Computed values

We ran r2SCAN-D4//ωB97X-D3(BJ) on GaOCl → GaCl + O (gas phase) (remark: not checked against measurements) and found that its bond dissociation energy at 0 K is 3.25 eV. When the gas-phase dissociation AlMe(OiPr) → Al(OiPr) + CH3 is calculated with r2SCAN-D4//ωB97X-D3(BJ) (remark: not checked against measurements), the bond dissociation energy at 0 K is 1.48 eV.